First-principles data

[PBEsol] CuTiB (P3̄m1), +3% biaxial strain in the (0001) plane: volume = 12 Å³ per atom
[PBEsol] NiCoFe₂ (P4/mmm): volume = 11 Å³ per atom
[PET-OMAD-S (machine-learned potential)] NbHfBa₂O₆ (Fm3̄m), +2% biaxial strain in the (111) plane: volume = 14 Å³ per atom
[r2SCAN] GaZn₂AgS₄ (Ama2): volume = 21 Å³ per atom